Calculations on NaAg3Sc4S8 (space group R3m) with r²SCAN yield a volume of 20.7 Å³ per atom.
Calculations on Sc3CuO (space group Pm-3m) with GGA-PBEsol yield a bulk modulus of 113 GPa.